First-principles data

At the GGA-PBEsol level, hexagonal PbTe (P6_3/mmc, #194) (under uniaxial strain of -1.6% in the [11-20] direction) (remark: doubtful: the smearing may have much effect on the result) shows a minimum optical phonon frequency ω_min at the Γ point (imaginary modes negative) of 32.14 cm^-1. At the HSE12 level, tetragonal HfSe4Sr2 (I4/mmm, #139) (in the unit cell of Ba2HfSe4) shows a calculated Eg (direct) of 1.668 eV. At the PET-OMAD-S (machine-learned potential) level, hexagonal CuGa2PdTi2 (P-6m2, #187) shows a K0 of 133 GPa. According to r²SCAN, orthorhombic Gd3In3Pd5Rh (Imm2, #44) has an E_form of -0.8 eV atom⁻¹.